Compound	Symmetry	System	Method	Remark	Result
In₄NP₂Sb	P-4m2	-	DFT-PBE	-	heat of formation 0.03 eV atom⁻¹
Mg2AsBr	R3m	on the lattice of Mg2AsCl	DFT-HSE06	-	theoretical bandgap 0.88 eV
GeSiO₃	Pm-3m	-	DFT-PBEsol	-	density ρ 5.401 g/cm³; mean nearest-neighbor separation 1.936 Å; unit-cell edge length a 3.576 Å; mean distance d_avg of the 6 nearest atoms from the Si site 1.788 Å
ordered In₀.₅Ga₀.₂₅Al₀.₂₅N	P3m1	P3m1 ordering, 10% unlike pairs	DFT-PBE	doubtful: it includes the strain energy of another functional's geometry	energy difference ΔE with respect to the P3m1 arrangement having 20% dissimilar-atom pairs 0.401 meV atom⁻¹